Calculated properties

Task: estimate the r²SCAN result for Y4AuGaO (space group Cmcm).
Answer: volume-specific absorption cross-section σ_abs/V of a small sphere in H₂O (400–700 nm) 20 μm²/μm³ and volume-specific absorption cross-section σ_abs/V of a small sphere in H₂O (700–1350 nm) 4.4 μm²/μm³

Task: estimate the r²SCAN result for TiFeNiIr (space group Pmmm).
Answer: volume-specific absorption cross-section σ_abs/V of a small sphere in H₂O (400–700 nm) 7.7 μm²/μm³ and volume-specific absorption cross-section σ_abs/V of a small sphere in H₂O (700–1350 nm) 2.8 μm²/μm³

Task: estimate the r²SCAN result for YRuIn5 (space group P4/mmm).
Answer: volume-specific absorption cross-section σ_abs/V of a small sphere in H₂O (400–700 nm) 12 μm²/μm³ and volume-specific absorption cross-section σ_abs/V of a small sphere in H₂O (700–1350 nm) 6.0 μm²/μm³

Q: What does r²SCAN give for NiRh3Zn4 (space group P4/mmm)?
A: The volume-specific absorption cross-section σ_abs/V of a small sphere in H₂O (400–700 nm) is 20 μm²/μm³ and the volume-specific absorption cross-section σ_abs/V of a small sphere in H₂O (700–1350 nm) is 6.5 μm²/μm³.

Task: estimate the r²SCAN result for LaPd6Te2 (space group I4mm).
Answer: volume-specific absorption cross-section σ_abs/V of a small sphere in H₂O (400–700 nm) 18 μm²/μm³ and volume-specific absorption cross-section σ_abs/V of a small sphere in H₂O (700–1350 nm) 6.4 μm²/μm³

Q: What does r²SCAN give for PdAu2Zn3 (space group P4/mmm)?
A: The volume-specific absorption cross-section σ_abs/V of a small sphere in H₂O (400–700 nm) is 27 μm²/μm³ and the volume-specific absorption cross-section σ_abs/V of a small sphere in H₂O (700–1350 nm) is 0.86 μm²/μm³.

Task: estimate the r²SCAN result for V3Mn4Co (space group P4/mmm).
Answer: volume-specific absorption cross-section σ_abs/V of a small sphere in H₂O (400–700 nm) 9.0 μm²/μm³ and volume-specific absorption cross-section σ_abs/V of a small sphere in H₂O (700–1350 nm) 5.4 μm²/μm³

Q: What does r²SCAN give for Zr3Al (space group Pm-3n)?
A: The volume-specific absorption cross-section σ_abs/V of a small sphere in H₂O (400–700 nm) is 15 μm²/μm³ and the volume-specific absorption cross-section σ_abs/V of a small sphere in H₂O (700–1350 nm) is 4.0 μm²/μm³.

Task: estimate the r²SCAN result for ScRuIrSn (space group F-43m).
Answer: volume-specific absorption cross-section σ_abs/V of a small sphere in H₂O (400–700 nm) 10 μm²/μm³ and volume-specific absorption cross-section σ_abs/V of a small sphere in H₂O (700–1350 nm) 2.9 μm²/μm³

Q: What does r²SCAN give for La2Rh3Cu7 (space group P2/m)?
A: The volume-specific absorption cross-section σ_abs/V of a small sphere in H₂O (400–700 nm) is 16 μm²/μm³ and the volume-specific absorption cross-section σ_abs/V of a small sphere in H₂O (700–1350 nm) is 3.8 μm²/μm³.

Task: estimate the r²SCAN result for BaAg3 (space group Pnma).
Answer: volume-specific absorption cross-section σ_abs/V of a small sphere in H₂O (400–700 nm) 32 μm²/μm³ and volume-specific absorption cross-section σ_abs/V of a small sphere in H₂O (700–1350 nm) 7.1 μm²/μm³

Task: estimate the r²SCAN result for Rh2HfGe (space group Cmcm).
Answer: volume-specific absorption cross-section σ_abs/V of a small sphere in H₂O (400–700 nm) 11 μm²/μm³ and volume-specific absorption cross-section σ_abs/V of a small sphere in H₂O (700–1350 nm) 5.0 μm²/μm³

Task: estimate the r²SCAN result for CuGaO2 (space group I-42d).
Answer: volume-specific absorption cross-section σ_abs/V of a small sphere in H₂O (400–700 nm) 7.1 μm²/μm³ and volume-specific absorption cross-section σ_abs/V of a small sphere in H₂O (700–1350 nm) 10 μm²/μm³

Q: What does r²SCAN give for Ni3Ir (space group Pm-3m)?
A: The volume-specific absorption cross-section σ_abs/V of a small sphere in H₂O (400–700 nm) is 11 μm²/μm³ and the volume-specific absorption cross-section σ_abs/V of a small sphere in H₂O (700–1350 nm) is 3.0 μm²/μm³.

Task: estimate the r²SCAN result for BaIn7 (space group P4/mmm).
Answer: volume-specific absorption cross-section σ_abs/V of a small sphere in H₂O (400–700 nm) 11 μm²/μm³ and volume-specific absorption cross-section σ_abs/V of a small sphere in H₂O (700–1350 nm) 3.8 μm²/μm³

Task: estimate the r²SCAN result for Y4GaCSb (space group Cmcm).
Answer: volume-specific absorption cross-section σ_abs/V of a small sphere in H₂O (400–700 nm) 16 μm²/μm³ and volume-specific absorption cross-section σ_abs/V of a small sphere in H₂O (700–1350 nm) 5.6 μm²/μm³

Task: estimate the r²SCAN result for Zr3Ga4 (space group Cmcm).
Answer: volume-specific absorption cross-section σ_abs/V of a small sphere in H₂O (400–700 nm) 13 μm²/μm³ and volume-specific absorption cross-section σ_abs/V of a small sphere in H₂O (700–1350 nm) 5.8 μm²/μm³

Task: estimate the r²SCAN result for La2IrCu2 (space group C2/m).
Answer: volume-specific absorption cross-section σ_abs/V of a small sphere in H₂O (400–700 nm) 15 μm²/μm³ and volume-specific absorption cross-section σ_abs/V of a small sphere in H₂O (700–1350 nm) 5.7 μm²/μm³

Task: estimate the r²SCAN result for CaPd3Sn (space group Cmcm).
Answer: volume-specific absorption cross-section σ_abs/V of a small sphere in H₂O (400–700 nm) 24 μm²/μm³ and volume-specific absorption cross-section σ_abs/V of a small sphere in H₂O (700–1350 nm) 5.4 μm²/μm³

Task: estimate the r²SCAN result for Cu4AuAl (space group C2/m).
Answer: volume-specific absorption cross-section σ_abs/V of a small sphere in H₂O (400–700 nm) 27 μm²/μm³ and volume-specific absorption cross-section σ_abs/V of a small sphere in H₂O (700–1350 nm) 1.2 μm²/μm³

Q: What does r²SCAN give for NiSbP (space group P2_13)?
A: The volume-specific absorption cross-section σ_abs/V of a small sphere in H₂O (400–700 nm) is 8.0 μm²/μm³ and the volume-specific absorption cross-section σ_abs/V of a small sphere in H₂O (700–1350 nm) is 2.3 μm²/μm³.

Task: estimate the r²SCAN result for La2Pd2Ga (space group C2/m).
Answer: volume-specific absorption cross-section σ_abs/V of a small sphere in H₂O (400–700 nm) 23 μm²/μm³ and volume-specific absorption cross-section σ_abs/V of a small sphere in H₂O (700–1350 nm) 4.7 μm²/μm³

Q: What does r²SCAN give for ScHfPt4Ge2 (space group Amm2)?
A: The volume-specific absorption cross-section σ_abs/V of a small sphere in H₂O (400–700 nm) is 10 μm²/μm³ and the volume-specific absorption cross-section σ_abs/V of a small sphere in H₂O (700–1350 nm) is 5.1 μm²/μm³.

Q: What does r²SCAN give for Sc6RhAl5 (space group Cmmm)?
A: The volume-specific absorption cross-section σ_abs/V of a small sphere in H₂O (400–700 nm) is 15 μm²/μm³ and the volume-specific absorption cross-section σ_abs/V of a small sphere in H₂O (700–1350 nm) is 4.0 μm²/μm³.